Simulation summary

At the r2SCAN+rVV10 level, TlAgHfSe3 (P21/m) shows a quadrupole coupling size (Hf) of 760 MHz and a highest NQR line (Hf) of 156 MHz.
According to r²SCAN, Ti2Pt2AlSb (I-42d) has a quadrupole coupling size (Al) of 0.678 MHz, a highest NQR line (Al) of 0.203 MHz, a field gradient Vzz (Sb) of 0.95 ×10²¹ V/m², a field gradient's asymmetry (Sb) of 0.00, a quadrupole coupling size (Sb) of 12.4 MHz and a highest NQR line (Sb) of 3.73 MHz.
According to r²SCAN, ZrCrZn11 (No. 12) has a quadrupole coupling size (Cr) of 4.04 MHz and a highest NQR line (Cr) of 2.23 MHz.
According to r2SCAN+rVV10, BaAs2Te2Se6 (No. 2) has a quadrupole coupling size (As) of 95.1 MHz, a highest NQR line (As) of 49.8 MHz, a field gradient Vzz (Te) of -69.9 ×10²¹ V/m² and a field gradient's asymmetry (Te) of 0.41.
According to r2SCAN+rVV10, CaZnBi2 (No. 129) has a quadrupole coupling size (Zn) of 4.41 MHz and a highest NQR line (Zn) of 1.32 MHz.
At the r²SCAN level, Fe14ZnAl (No. 123) shows a quadrupole coupling size (Al) of 0.710 MHz and a highest NQR line (Al) of 0.213 MHz.
According to r²SCAN, VCoNi6 (No. 38) has a quadrupole coupling size (Co) of 7.57 MHz and a highest NQR line (Co) of 1.56 MHz.
According to r²SCAN, CuSbOTe (Pbcm) has a quadrupole coupling size (O) of 5.28 MHz and a highest NQR line (O) of 1.51 MHz.